r²SCAN+rVV10 predicts that Si2Cl6 adsorbed on a full inhibitor layer of (dimethylamino)trimethylsilane (bound by SiMe3(NMe2) + H* → SiC3H9* + C2H7N; 2.8 per nm²) on amorphous SiO₂ film surface with an areal OH density of 4.1/nm² (1.45 nm² supercell) (remark: not checked against measurements; one patch of a glass that a learned potential made; the slab has a lower form) has a ΔE_ads for the molecularly adsorbed state (negative = stable) of -0.50 eV.